DFT results

At the HSE06 level, tetragonal lead ferrotantalate (space group P4/mmm) (remark: not the ground state) shows a magnetic moment per atom of 0.5 Bohr magnetons per atom.
According to HSE06, beta-diplutonium trioxide (ε = +3.6% along [11$\bar{2}$0], all other strain components zero) has a magnetic moment per atom of 2.0 Bohr magnetons per atom.
At the WC level, tetragonal Fe$_{5}$GaV$_{4}$ (space group P4/mmm) shows a magnetic moment per atom of 0.2 Bohr magnetons per atom.
At the PBEsol level, BaEr2CuO5 (space group Immm) (remark: doubtful: a reported test of magnetic order or of stability may not show what is said of it) shows a magnetic moment per atom of 0.7 Bohr magnetons per atom.
According to WC, orthorhombic Hf$_{2}$O$_{8}$TiV (space group C222) (-1% (100) biaxial strain) has a magnetic moment per atom of 0.1 Bohr magnetons per atom.
At the optB88-vdW level, monoclinic La$_{2}$LiO$_{6}$Ru (space group C2/m) (-3.6% (001) biaxial strain) shows a magnetic moment per atom of 0.3 Bohr magnetons per atom.
According to TM, Co2FeAl (space group Fm-3m) has a magnetic moment per atom of 1.2 Bohr magnetons per atom. Measurements on it find a saturation moment per atom of 1.3 μB (Heusler).
According to r2SCAN, CrRh4 (space group I4/m) has a magnetic moment per atom of 0.3 Bohr magnetons per atom.
At the r2SCAN+SOC level, tetragonal AgCo$_{2}$Ti (space group P4/mmm) (remark: doubtful) shows a magnetic moment per atom of 0.2 Bohr magnetons per atom.
According to r2SCAN+SOC, YbFeIn5 (space group P4/mmm) (remark: not the ground state; 4f moments left out) has a magnetic moment per atom of 0.3 Bohr magnetons per atom.
According to PBEsol, hexagonal Mn$_{3}$Nb$_{2}$V (space group P6$_{3}$/mmc) (magnetic moments in a 120° arrangement) (remark: doubtful) has a magnetic moment per atom of 0.0 Bohr magnetons per atom.
At the rev-vdW-DF2 level, trigonal MnN$_{2}$Se$_{2}$ (space group P$\bar{3}$m1) (-3% (0001) biaxial strain) shows a magnetic moment per atom of 0.5 Bohr magnetons per atom.
At the AM05+SOC level, tetragonal Au$_{4}$Cr (space group I4/m) (up-up-down magnetic order) shows a magnetic moment per atom of 0.2 Bohr magnetons per atom.
According to r2SCAN+rVV10, trigonal HgMn$_{3}$Se$_{3}$Te (space group P3m1) (FM ordering) has a magnetic moment per atom of 1.9 Bohr magnetons per atom.
According to WC, tetragonal Ca$_{2}$CrO$_{4}$ (space group I4/mmm) has a magnetic moment per atom of 0.3 Bohr magnetons per atom.
At the GAM level, Ca3RuO6 (space group C2/m) shows a magnetic moment per atom of 0.2 Bohr magnetons per atom.
According to PBEsol, TiFe2Ga (space group Fm-3m) has a magnetic moment per atom of 0.2 Bohr magnetons per atom.
According to rev-vdW-DF2+SOC, trigonal chromium thiochloride (space group P3m1) (under an applied pressure of 6 GPa) has a magnetic moment per atom of 1.0 Bohr magnetons per atom.
At the r2SCAN level, PuRhAl (space group P-62m) (remark: not the ground state) shows a magnetic moment per atom of 1.7 Bohr magnetons per atom.
At the LDA level, cubic FeIr$_{2}$Zn (space group Fm$\bar{3}$m) shows a magnetic moment per atom of 1.0 Bohr magnetons per atom.
According to r2SCAN-L, orthorhombic B$_{4}$Mn$_{3}$ (space group Immm) has a magnetic moment per atom of 0.8 Bohr magnetons per atom.
At the vdW-DF-cx level, AlB2-type chromium diboride (space group P6/mmm) shows a magnetic moment per atom of 0.2 Bohr magnetons per atom.
According to HSE12s, tetragonal Cu$_{3}$TiZr$_{2}$ (space group P4/mmm) has a magnetic moment per atom of 0.5 Bohr magnetons per atom.
According to PBEsol, rhombohedral Fe$_{3}$O$_{8}$SbZn$_{2}$ (space group R$\bar{3}$m) has a magnetic moment per atom of 0.9 Bohr magnetons per atom.